crystal	theory	remark	result
I-42d zinc tin antimonide (110) covered by P6_222 chromium disilicide (10-10)	r2SCAN+rVV10	-	ideal work of separation (W_sep) 1.94 J m-2; minimum distance across the interface d_min 2.53 Å; interfacial dipole -0.74 eV
P4/mmm TiAlN2(001) [rock salt (100)] covered by I4_1/amd yttrium disilicide (001)	r2SCAN+rVV10	-	ideal work of separation (W_sep) 1.92 J m-2; minimum distance across the interface d_min 1.98 Å; contact potential difference Φ(YSi2) − Φ(TiAlN2) 2.88 eV
double-layer ScPS4	r2SCAN+rVV10	this method failed a lab check: work of separation	work of adhesion (W_ad) 0.231 J m-2
F-43m gallium antimonide (110) covered by F-43m aluminum arsenide (100)	r2SCAN+rVV10	-	ideal work of separation (W_sep) 1.12 J m-2; minimum distance across the interface d_min 2.39 Å; interfacial dipole 0.98 eV
rhenium(0001)/C49-structured titanium disilicide (001)	r2SCAN+rVV10	this method failed its lab check	separation work 4.00 J m-2; adhesion energy W_ad (capped at twice the metal's surface energy) 4.00 J m-2; wetting angle θ 76 deg
Cu3Au(111) on La2SiO5(−101) (X1 oxyorthosilicate structure)	r2SCAN+rVV10	this method failed a lab check: a work of adhesion's change between two substrates	separation work 0.94 J m-2; adhesion energy W_ad (capped at twice the metal's surface energy) 0.94 J m-2; wetting angle θ 115 deg
P6/mmm YCu5(10-10) on Pbcn BiVO4(001)	r2SCAN+rVV10	this method failed a lab check: work of separation	ideal work of separation (W_sep) 2.34 J m-2
F-43m ScNiBi(110) covered by Cc Cu2SiSe3(010)	r2SCAN+rVV10	-	ideal work of separation (W_sep) 1.35 J m-2; minimum distance across the interface d_min 2.17 Å; interfacial dipole 0.92 eV
R-3m bismuth(0001) covered by Pmmn Cu3Sn(100)	r2SCAN+rVV10	-	ideal work of separation (W_sep) 0.67 J m-2; minimum distance across the interface d_min 2.90 Å; contact potential difference Φ(Cu3Sn) − Φ(Bi) 0.49 eV
Fm-3m cobalt(100) covered by I4/mcm ditantalum boride (001)	r2SCAN+rVV10	-	ideal work of separation (W_sep) 5.81 J m-2; minimum distance across the interface d_min 2.15 Å; contact potential difference Φ(Ta2B) − Φ(Co) 0.88 eV
Cmcm BaPdS2(110) covered by P2_13 cobalt monosilicide (111)	r2SCAN+rVV10	this method failed a lab check: work of separation	ideal work of separation (W_sep) 1.69 J m-2
R-3m As(0001) on I4/mmm TaNi2(110)	r2SCAN+rVV10	-	ideal work of separation (W_sep) 1.97 J m-2; minimum distance across the interface d_min 2.31 Å; contact potential difference Φ(As) − Φ(TaNi2) -0.19 eV
P2_1/c lanthanum disilicate (011) covered by R3m barium titanate (11-20)	r2SCAN+rVV10	-	ideal work of separation (W_sep) 1.09 J m-2; minimum distance across the interface d_min 2.33 Å
I-42d CdSnAs2(110) on Immm RbO(001)	r2SCAN+rVV10	-	ideal work of separation (W_sep) 0.43 J m-2; minimum distance across the interface d_min 3.53 Å; interfacial dipole 3.10 eV
Cu3Au(111)/polar orthorhombic hafnia-structured hafnium oxide (210)	r2SCAN+rVV10	this method failed a lab check: a work of adhesion's change between two substrates	separation work 1.11 J m-2; adhesion energy W_ad (capped at twice the metal's surface energy) 1.11 J m-2; wetting angle θ 108 deg
Fd-3m MgCu2(111) on Fm-3m Ag(111)	r2SCAN+rVV10	-	ideal work of separation (W_sep) 2.68 J m-2; minimum distance across the interface d_min 2.65 Å; contact potential difference Φ(MgCu2) − Φ(Ag) -0.02 eV
Fdd2 Y3Ge5(010) on P63mc MgTe(11-20)	r2SCAN+rVV10	this method failed a lab check: work of separation	ideal work of separation (W_sep) 0.76 J m-2
I-42m Zr3GeO8(001) covered by R-3m calcium cyanamide (01-12)	r2SCAN+rVV10	-	ideal work of separation (W_sep) 1.09 J m-2; minimum distance across the interface d_min 2.24 Å; interfacial dipole -1.14 eV
R-3m RbErS2(10-14) covered by C2/m tantalum ditelluride (20-1)	r2SCAN+rVV10	this method failed a lab check: work of separation	ideal work of separation (W_sep) 0.32 J m-2
Pm-3m strontium zirconate (110) covered by I-42d copper aluminum ditelluride (110)	r2SCAN+rVV10	-	ideal work of separation (W_sep) 1.41 J m-2; minimum distance across the interface d_min 1.76 Å; interfacial dipole 1.40 eV
P6_3/mmc molybdenum ditelluride (0001) covered by R-3m KLaTe2(0001)	r2SCAN+rVV10	-	ideal work of separation (W_sep) 0.22 J m-2; minimum distance across the interface d_min 3.45 Å; interfacial dipole -1.44 eV
palladium(111)/lithium tantalate (10−10)	r2SCAN+rVV10	this method failed a lab check: a work of adhesion's change between two substrates	separation work 1.06 J m-2; adhesion energy W_ad (capped at twice the metal's surface energy) 1.06 J m-2; wetting angle θ 116 deg
R-3m GST124(0001) covered by P4/nmm Ba2OTe(001)	r2SCAN+rVV10	-	ideal work of separation (W_sep) 0.36 J m-2; minimum distance across the interface d_min 3.72 Å; interfacial dipole -0.56 eV
Fd-3m CoAl2O4(100) on Fd-3m Co3O4(100)	r2SCAN+rVV10	-	ideal work of separation (W_sep) 6.03 J m-2; minimum distance across the interface d_min 1.89 Å; interfacial dipole 0.42 eV
F-43m zinc telluride (100) covered by I4/mmm titanium trialuminide (001)	r2SCAN+rVV10	this method failed a lab check: work of separation	ideal work of separation (W_sep) 1.68 J m-2
molybdenum(110)/dimolybdenum nitride (101)	r2SCAN+rVV10	-	separation work 4.67 J m-2; adhesion energy W_ad (capped at twice the metal's surface energy) 4.67 J m-2; wetting angle θ 67 deg; interface spacing 1.44 Å
P-3m1 Sb2Te(0001) covered by Pnma Cr3C(010)	r2SCAN+rVV10	-	ideal work of separation (W_sep) 2.78 J m-2; minimum distance across the interface d_min 2.59 Å; contact potential difference Φ(Cr3C) − Φ(Sb2Te) 0.13 eV
Fm-3m palladium(111) covered by P-62m palladium silicide (11-21)	r2SCAN+rVV10	-	ideal work of separation (W_sep) 3.87 J m-2; minimum distance across the interface d_min 2.30 Å; contact potential difference Φ(Pd2Si) − Φ(Pd) -0.24 eV
thallium(0001)/bixbyite-structured indium oxide (110)	r2SCAN+rVV10	this method failed a lab check: a work of adhesion's change between two substrates	separation work 1.11 J m-2; adhesion energy W_ad (capped at twice the metal's surface energy) 0.94 J m-2; wetting angle θ 0 deg
Pnma nickel germanide (101) covered by Im-3m cesium(110)	r2SCAN+rVV10	-	ideal work of separation (W_sep) 1.04 J m-2; minimum distance across the interface d_min 3.37 Å; contact potential difference Φ(Cs) − Φ(NiGe) -2.85 eV
P41212 TeO2(110) on I41/a CaMoO4(112)	r2SCAN+rVV10	-	ideal work of separation (W_sep) 0.69 J m-2; minimum distance across the interface d_min 2.28 Å; interfacial dipole -1.40 eV
R3m germanium telluride (11-20) covered by Fmmm Rb2P3(111)	r2SCAN+rVV10	-	ideal work of separation (W_sep) 0.46 J m-2; minimum distance across the interface d_min 2.57 Å; interfacial dipole -2.09 eV